First-principles data

Q: What does r²SCANh give for thulium(III) sulfide (#62)?
A: The formation energy from the elements is -2.41 eV atom⁻¹.

Task: estimate the derived from the RPA on the spins' coupling (on r²SCAN+U's orbitals) result for CrSi2O5 (C2/m).
Answer: RPA energy of the ferromagnetic state relative to the most stable antiparallel order 156 meV per magnetic atom

Q: What does r²SCAN+rVV10 give for RePdP2 (P21/m)?
A: The volume per atom is 15.2 Å³ per atom.

Q: What does DFT (r2SCAN) give for BaTi2Se5 (#8)?
A: The density is 5.17 g/cm3, the cohesive energy per atom is 4.56 eV atom⁻¹ and the N(EF) is 0.036 per eV per atom.